Computed values

formula; space group; case; method; remark; result
monoclinic ZrO₂; P2₁/c, monoclinic; point defect Cᵢ, total magnetic moment 0 μB for q = 0 and 1 μB for q = -1, metastable configuration at q = 0; hybrid DFT (HSE06); one charge is never the lowest (negative U); "ΔQ (0/-1) 2.96 amu^½ Å; ΔR_max between charge states 0 and -1 0.46 Å"
α-Al₂O₃; R3̄c, rhombohedral; La_Al-V_O complex, μ_tot(q = +1) = 1 μB, μ_tot(q = 0) = 0 μB; HISS; -; "ΔQ (+1/0) 2.00 amu^½ Å; ΔR_max between charge states +1 and 0 0.18 Å"
cubic ZnTe; F4̄3m, cubic; point defect Co_Zn, μ_tot(q = 0) = 3 μB, μ_tot(q = -1) = 2 μB; DFT (r2SCAN); -; "ΔQ (0/-1) 2.77 amu^½ Å; ΔR_max between charge states 0 and -1 0.14 Å"
rutile SnO₂; P4₂/mnm, tetragonal; point defect In_Sn, μ_tot(q = +1) = 2 μB, μ_tot(q = 0) = 1 μB; HISS; -; "ΔQ (+1/0) 3.61 amu^½ Å; ΔR_max between charge states +1 and 0 0.19 Å"
A-La₂O₃; -; point defect Sn_La, μ_tot(q = 0) = 1 μB, μ_tot(q = -1) = 0 μB; HISS; one charge is never the lowest (negative U); "ΔQ (0/-1) 2.92 amu^½ Å; ΔR_max between charge states 0 and -1 0.19 Å"
orthorhombic Si₂N₂O; Cmc2₁, orthorhombic; point defect Ti_Si, total magnetic moment 2 μB for q = -2 and 1 μB for q = -3, metastable configuration at q = -2; HISS; one charge is never the lowest (negative U); "ΔQ (-2/-3) 1.70 amu^½ Å; ΔR_max between charge states -2 and -3 0.25 Å"
rock-salt MgO; -; point defect Hf_Mg, μ_tot(q = +1) = 1 μB, μ_tot(q = 0) = 2 μB; HISS; -; "ΔQ (+1/0) 1.12 amu^½ Å; ΔR_max between charge states +1 and 0 0.11 Å"
V_O near the interface of HfO₂/SiO₂ on Si₀.₇₅Ge₀.₂₅(001) pseudomorphically strained to Si; -; 1.3 Å into amorphous SiO₂ from interface 1, the upper Si₀.₇₅Ge₀.₂₅(001) face against SiO₂, site bonded to 2 Si; hybrid DFT (HSE06); "one site in one model; one charge is only metastable; not converged with the cell's size; this method missed its lab check; includes rebonding"; ΔQ (+1/0) 16.3 amu^½ Å
oxygen interstitial near the heterointerface of an amorphous SiO₂ film on amorphous InGaZnO₄; -; amorphous SiO₂ layer, 1.8 Å away from interface 1, bonded to 2 silicon atom(s) when the charge is +2 and 2 when it is -2; hybrid DFT (HSE06); "one site in one model; includes a wider rearrangement of the stack; the defect moves or rebonds away from this site; not converged with the cell's size; an unsure charge correction; its depth differs with its charge; this method missed its lab check; includes rebonding"; ΔQ (+2/0) 31.8 amu^½ Å
2H-AlN; -; point defect Y_Al, μ_tot(q = +1) = 1 μB, μ_tot(q = 0) = 0 μB; DFT (r2SCAN); one charge would lose its carrier to a band; "ΔQ (+1/0) 1.53 amu^½ Å; ΔR_max between charge states +1 and 0 0.14 Å"
Ga vacancy near the interface of SiO₂ on the polar faces of Al₀.₂₅Ga₀.₇₅N; -; interface 1 (SiO₂ against metal-polar (0001) Al₀.₂₅Ga₀.₇₅N), 5.8 Å into Al₀.₂₅Ga₀.₇₅N, bonded to 4 N; hybrid DFT (HSE06); "one site in one model; the defect moves or rebonds away from this site; not converged with the cell's size; a broken-symmetry spin state; this method missed its lab check; includes rebonding"; ΔQ (+2/0) 14.3 amu^½ Å
baddeleyite-type HfO₂; -; F_O-Ti_Hf complex, oxygen site having 3 hafnium neighbours, mean distance 2.08 Å, excess of spin-up over spin-down worth 1 μB at charge 0 and 2 μB at charge -1; DD-r2SCAN; -; "ΔQ (0/-1) 1.45 amu^½ Å; ΔR_max between charge states 0 and -1 0.12 Å"